Calculated properties

compound	symmetry	case	functional	result
rhombohedral potassium molybdenum oxide (KMoO2)	R-3m	double counting: following, kelvin: 600	r²SCAN+DMFT at 600 K, paramagnetic	maximum single-axis long-lived local moment of the paramagnetic phase from DMFT 2.74 Bohr magnetons; largest equal-time local moment along one axis in DMFT 2.91 Bohr magnetons
CuB2O4	I-42d	double counting: following, bands: pbesol, kelvin: 600	PBEsol+DMFT at 600 K, paramagnetic	maximum single-axis long-lived local moment of the paramagnetic phase from DMFT 0.88 Bohr magnetons; largest equal-time local moment along one axis in DMFT 0.95 Bohr magnetons
triclinic Cu3(AsO4)2	P-1	double counting: following, bands: r2scan, kelvin: 600	r²SCAN+DMFT at 600 K, paramagnetic	maximum single-axis long-lived local moment of the paramagnetic phase from DMFT 0.88 Bohr magnetons
orthorhombic CuSiO3	Pmma	u: 8.6, double counting: following, bands: pbesol, kelvin: 600	PBEsol+DMFT at 600 K with U = 8.6 eV, paramagnetic	maximum single-axis long-lived local moment of the paramagnetic phase from DMFT 0.80 Bohr magnetons; largest equal-time local moment along one axis in DMFT 0.93 Bohr magnetons
tetragonal intermetallic Co4Pd6Pt4Be	I4/mmm	double counting: fixed, bands: r2scan, kelvin: 600	r²SCAN+DMFT at 600 K with a fixed double counting, paramagnetic	maximum single-axis long-lived local moment of the paramagnetic phase from DMFT 0.90 Bohr magnetons; largest equal-time local moment along one axis in DMFT 1.65 Bohr magnetons
monoclinic chromium oxide (Cr12O17)	C2	u: 4.7, double counting: following, bands: r2scan, kelvin: 600	r²SCAN+DMFT at 600 K with U = 4.7 eV, paramagnetic	maximum single-axis long-lived local moment of the paramagnetic phase from DMFT 3.04 Bohr magnetons
orthorhombic GeVO4	Cmmm	double counting: following, bands: r2scan, kelvin: 600	r²SCAN+DMFT at 600 K, paramagnetic	maximum single-axis long-lived local moment of the paramagnetic phase from DMFT 0.97 Bohr magnetons; largest equal-time local moment along one axis in DMFT 1.52 Bohr magnetons
O'3-NaNiO2	C2/m	double counting: following, bands: r2scan, kelvin: 600	r²SCAN+DMFT at 600 K, paramagnetic	maximum single-axis long-lived local moment of the paramagnetic phase from DMFT 0.98 Bohr magnetons
monoclinic calcium silver oxide (Ca4AgO5)	C2/m	double counting: following, bands: r2scan, kelvin: 600	r²SCAN+DMFT at 600 K, paramagnetic	maximum single-axis long-lived local moment of the paramagnetic phase from DMFT 0.56 Bohr magnetons; largest equal-time local moment along one axis in DMFT 0.77 Bohr magnetons
Fe3O4	Imma	u: 10.0, double counting: following, bands: pbesol, kelvin: 600	PBEsol+DMFT at 600 K with U = 10 eV, paramagnetic	maximum single-axis long-lived local moment of the paramagnetic phase from DMFT 4.85 Bohr magnetons; largest equal-time local moment along one axis in DMFT 4.86 Bohr magnetons
orthorhombic zinc vanadium sulfide (ZnVS3)	C2221	double counting: following, bands: r2scan, kelvin: 600	r²SCAN+DMFT at 600 K, paramagnetic	maximum single-axis long-lived local moment of the paramagnetic phase from DMFT 1.18 Bohr magnetons
TlRhO3	Fd-3m	double counting: following, bands: r2scan, kelvin: 600	r²SCAN+DMFT at 600 K, paramagnetic	maximum single-axis long-lived local moment of the paramagnetic phase from DMFT 0.00 Bohr magnetons; largest equal-time local moment along one axis in DMFT 1.28 Bohr magnetons
cubic intermetallic CoBe4Al	F-43m	double counting: fixed, bands: r2scan, kelvin: 600	r²SCAN+DMFT at 600 K with a fixed double counting, paramagnetic	maximum single-axis long-lived local moment of the paramagnetic phase from DMFT 0.06 Bohr magnetons; largest equal-time local moment along one axis in DMFT 1.28 Bohr magnetons
trigonal chromium ruthenium silicide (CrRu3Si2)	P-3m1	double counting: fixed, bands: r2scan, kelvin: 600	r²SCAN+DMFT at 600 K with a fixed double counting, paramagnetic	maximum single-axis long-lived local moment of the paramagnetic phase from DMFT 2.42 Bohr magnetons; largest equal-time local moment along one axis in DMFT 2.85 Bohr magnetons
orthorhombic MgNiBO4	Pnma	double counting: following, bands: r2scan, kelvin: 600	r²SCAN+DMFT at 600 K, paramagnetic	maximum single-axis long-lived local moment of the paramagnetic phase from DMFT 0.97 Bohr magnetons
rhombohedral AlMo(BO3)2	R-3	double counting: following, bands: r2scan, kelvin: 600	r²SCAN+DMFT at 600 K, paramagnetic	maximum single-axis long-lived local moment of the paramagnetic phase from DMFT 2.90 Bohr magnetons; largest equal-time local moment along one axis in DMFT 3.02 Bohr magnetons
orthorhombic lithium silver oxide (Li4AgO3)	Pmmm	double counting: following, bands: r2scan, kelvin: 600	r²SCAN+DMFT at 600 K, paramagnetic	maximum single-axis long-lived local moment of the paramagnetic phase from DMFT 0.59 Bohr magnetons; largest equal-time local moment along one axis in DMFT 0.79 Bohr magnetons
monoclinic BaLaCoRuO6	P21	double counting: fixed, kelvin: 600	PBEsol+DMFT at 600 K with a fixed double counting, paramagnetic	maximum single-axis long-lived local moment of the paramagnetic phase from DMFT 2.72 Bohr magnetons; largest equal-time local moment along one axis in DMFT 2.78 Bohr magnetons
orthorhombic LaTiO3	Pnma	-	r²SCAN+DMFT at 600 K, paramagnetic	maximum single-axis long-lived local moment of the paramagnetic phase from DMFT 0.89 Bohr magnetons
monoclinic Ti2Si2O7	P21/c	double counting: following, bands: r2scan, kelvin: 600	r²SCAN+DMFT at 600 K, paramagnetic	maximum single-axis long-lived local moment of the paramagnetic phase from DMFT 0.99 Bohr magnetons